| Compound | Symmetry | Case | Functional | Remark | Result |
|---|---|---|---|---|---|
| monoclinic K2SnBr6 | - | -1.5% biaxial strain parallel to (001), zero out-of-plane strain | GGA-PBEsol | - | electron effective mass 0.53 m_0 |
| HfZrP2Br2 | - | sheet, on the lattice of HfZrP2Cl2 | HSE06@PBE | doubtful | ionization energy 6.9 eV |
| L10 TiGa | - | uniaxial strain ε = +2.4% along [001] | GGA-PBE | - | a-axis length 2.794 Å; unit-cell edge length c 4.067 Å; mass per unit volume 6.151 g/cm^3; mean nearest-neighbor separation 2.794 Å; minimum first-shell distance around Ti 2.794 Å; largest Ti–ligand distance in the first coordination shell 2.835 Å |
| W4S3Se5 | P3m1 | - | PBE+D3(BJ) | - | directional harmonic mean hole mass ⟨1/mh*⟩⁻¹ 0.939 m_0 |
| CoIr | P4/mmm | - | PW91 | - | density of states N(E) averaged over approximately EF ± 0.4 eV 1.379 states/eV per atom; spin polarization ratio near the Fermi energy -6.72 %; highest spin magnetic moment among all atomic sites 0.947 μB |
| InSe | I4/mcm | -2% uniaxial strain along [001] | r²SCAN | - | avg. transverse strain εT 0.567 % |
| BaSrHf2Ag4Bi4 | R3m | - | PET-OMat-S (machine-learned potential) | without LO-TO splitting | maximum zone-center phonon frequency (no LO-TO splitting) 143 cm^-1 |
| CaCdS2O8 | Amm2 | - | DFT-LDA | - | computed min. direct gap 3.981 eV |
| InSc2AlO6 | R3 | +0.5% biaxial strain in the (0001) plane | DFT-LDA | - | strain energy Es 0.723 meV/atom; mean in-plane stress σ∥ (positive = tensile) 2.028 GPa |
| ZrGeSi2O8 | C2 | - | GGA-PBEsol | - | electron effective mass 0.68 m_0 |
| TiNi2Ag | Fm-3m | - | GGA-PBEsol | - | mass per unit volume 8.702 g/cm^3; mean nearest-neighbor separation 2.568 Å; a-axis length 5.930 Å; mean bond length between the Ag site and its 8 nearest neighbours 2.568 Å |
| Sr3AlNbO7 | I4mm | biaxially strained by +0.5% in the (001) plane | MACE-MPA-0 (machine-learned potential) | - | strain energy Es 0.388 meV/atom; mean in-plane stress σ∥ (positive = tensile) 0.906 GPa |
| α′-Ga2S3 | Cc | - | rev-vdW-DF2 | - | electron effective mass 0.24 m_0 |
| Ru2B3C | Pmn21 | - | GGA-PBE | - | density of states N(E) averaged over approximately EF ± 0.4 eV 0.465 states/eV per atom |
| SnCdS2 | P4/mmm | - | GGA-PBEsol | - | formation energy from the elements -0.5 eV atom⁻¹ |
| rhombohedral Bi | - | - | PBE+D3 | doubtful | density of states N(E) averaged over approximately EF ± 0.4 eV 0.175 states/eV per atom |